formula; system; method; remark; barrier for the wall to step through the defect (easier direction) [eV]; barrier for the wall to step through the defect (harder direction) [eV]; highest overall climb for the wall to pass the defect (easier direction) [eV]; highest overall climb for the wall to pass the defect (harder direction) [eV]; barrier for the same area of wall without the defect [eV]
Zr impurity replacing Hf at the 180° DW on (010) in the polar o-phase (Pca2_1) of Hf₀.₅Zr₀.₅O₂; in-register polar layers, tetragonal pattern unchanged, c-axis alternating cation layers, biaxial strain -1% normal to the polar axis, defect charge 0, non-polar parent-cell position (0, 0, 0), 1 defect/53 Å² of wall, oxygen not leaving its cation tetrahedron as the wall moves; HSE06 on r2SCAN+rVV10 geometries; not checked against measurements; 0.062; 0.082; 0.115; 0.116; 0.094